Calculated properties

Within r2SCAN ΔSCF on r2SCAN+rVV10 geometries, a surface Cu atom (bonded to 8 Cu, and to N of the adsorbate; 0.3 Å above the adsorbate-free surface's top heavy atom) beside intact adsorbed HfCp(NMe2)3 on bare Cu(100) surface (coverage 0.99 per nm²) (remark: its lab check passed, but had no case like this) is found to have a Cu 2p3/2 core-level binding energy (CLBE, Fermi-level reference, aligned to one measured peak) of 932.58 eV, a binding energy offset of the copper 2p3/2 photoemission peak from the substrate's own peak of -0.23 eV, a Cu 2p3/2 core-level shift excluding final-state screening, relative to the same line of the substrate of -0.33 eV and a screening component of the substrate-referenced copper 2p3/2 binding-energy shift of 0.10 eV. Within HSE06 ΔSCF on r2SCAN+rVV10 geometries, a surface Cu atom (bonded to O, and to O of the adsorbate; 0.6 Å below the adsorbate-free surface's top heavy atom) beside intact adsorbed MeOH on clean (111)-oriented Cu2O surface (coverage 0.81 per nm²) (remark: its lab check passed, but had no case like this; another termination may be more stable; the surface is metastable, as it has a lower form; includes a rearrangement of the slab; its calibration, in a metal, may not carry over; less sure for a transition metal in a compound) is found to have an EB(Cu 2p3/2) (adsorbate-free surface E_vac = 0, calibrated to one experimental line) of 937.78 eV.